Within LAK on r²SCAN geometries, an In atom (neighbours O at 2.13, 2.13, 2.22 and 2.28 Å; H at 1.77 Å; nearest metal Zn at 3.19 Å; 1.77 Å from the defect) at an O vacancy holding one H (charge -1; as H on metal; the missing O was bonded to 1 In, 1 Ga and 2 Zn; nearest metals Ga at 1.7 Å, Zn at 1.9 Å, In at 2.4 Å, Zn at 2.5 Å and Ga at 3.5 Å) in non-crystalline InGaZnO$_{4}$ formed by cooling at 3 kelvin per picosecond (remark: such values missed their lab check, which had only other elements; a learned potential made the glass; it may ionize in a larger cell; metals trap two of the electrons, and in HSE06 such forms are almost never as stable as charge +1) is found to have a ¹¹⁵In nuclear quadrupole coupling constant (C_Q) of 310 MHz and a η$_{Q}$ of 0.23. Si2Cl6 adsorbed on a full inhibitor layer of (dimethylamino)trimethylsilane (bound by SiMe3(NMe2) + H* → SiC3H9* + C2H7N; 2.8 per nm²) on amorphous SiO2 with 4.1 OH per nm² (1.45 nm² cell) was studied in optB88-vdW//r²SCAN+rVV10 (remark: not checked against measurements; one patch of a glass that a learned potential made; the slab has a lower form), where its molecular ΔE$_{ads}$ (negative for binding) equals -0.73 eV. H2 adsorbed on a full inhibitor layer of methanethiol (bound by MeSH + OH* → CH3S* + H2O; 4.5 per nm²) on amorphous Al2O3 with 7.2 OH per nm² (1.11 nm² cell, gas at 10 Pa) was studied in transition-state theory on ωB97M-V//r²SCAN+rVV10 (remark: r2SCAN+rVV10 missed its lab check on layers' densities and losses; one patch of a glass that a learned potential made; the slab has a lower form), where its common logarithm of the fraction of sites occupied by the intact molecule at equilibrium at 250 °C, disregarding reactions equals -7.4. Within r²SCAN+rVV10, the band of the antisymmetric Ge-H stretch of GeH3 bonded to Si (one mode per cell) at the reacting site after the step GeH4(g) → GeH3* + H* (at two bonded surface atoms (bare Si and bare Si)) on otherwise H-covered Si(110) (1.3 nm² cell) (remark: not checked against measurements; this method's intensities are noisy on Si and Ge, and weak ones by twofold or more; the product may have lower forms) is found to have an IR intensity per cell with the field normal to the surface of 0.0 km/mol. Within r²SCAN+rVV10, the reaction Mo(cht)(CO)3 → Mo(cht)(CO)3* (between the inhibitors; Mo(cht)(CO)3 = tricarbonyl(cycloheptatriene)molybdenum) at a full inhibitor layer of ethanol (bound by EtOH → C2H5O* + ½ H2; 5.9 per nm²) on bare molybdenum(110) (lateral cell area: 1.54 nm²) (remark: not checked against measurements; the inhibitors move aside, over an unknown barrier) is found to have an E(adsorbed products) − E(separated reactants) of -2.95 eV. a vacuum-separated Hf$_{0.5}$Zr$_{0.5}$O$_{2}$ (011) slab containing 16 cation layers and constructed from the monoclinic structure (space group P21/c) (alternating Hf/Zr atomic layers, clean surfaces) was studied in r²SCAN+rVV10 (remark: this method missed its lab check), where its percentage change from bulk in the separation of cation layers 7 and 8 (labelled from the surface whose vacuum level is higher) equals -0.1 %, its percentage change from bulk in the separation of cation layers 8 and 9 (labelled from the surface whose vacuum level is higher) equals 0.1 %, its percentage change from bulk in the separation of cation layers 9 and 10 (labelled from the surface whose vacuum level is higher) equals 0.0 %, its percentage change from bulk in the separation of cation layers 10 and 11 (labelled from the surface whose vacuum level is higher) equals 0.2 %, its percentage change from bulk in the separation of cation layers 11 and 12 (labelled from the surface whose vacuum level is higher) equals -0.6 % and its percentage change from bulk in the separation of cation layers 12 and 13 (labelled from the surface whose vacuum level is higher) equals 0.9 %. The reaction Ru(EtCp)(NC4H4) → C11H12NRu* + H* (by C-H scission; Ru(EtCp)(NC4H4) = (ethylcyclopentadienyl)(pyrrolyl)ruthenium) at a full inhibitor layer of acetylacetone (enol) (bound by Hacac → C5H7O2* + ½ H2; 2.5 per nm²) on bare ruthenium(0001) (lateral cell area: 1.57 nm²) was studied in r²SCAN+rVV10 (remark: a spectator ligand has slipped on or left its metal; an unconfirmed saddle; other bonds change too; the inhibitors move aside, over an unknown barrier), where its QTAIM charge of the reacting Ru atom at the transition state equals 0.08 e, its QTAIM charge of the reacting C atom at the transition state equals -0.25 e and its QTAIM charge of the reacting H atom at the transition state equals -0.01 e. Within r²SCAN+rVV10, a freestanding (101)-oriented HfO$_{2}$ thin film 8 cation layers thick, cut from the ferroelectric orthorhombic Pca2_1 phase (polar axis along c, 1 HF adsorbed on each surface per 36 Å² cell) (remark: not checked against measurements) is found to have an average bond distance in metal layer 7 counting from the positively polarised surface of 2.105 Å and an average bond distance in metal layer 8 counting from the positively polarised surface of 2.065 Å.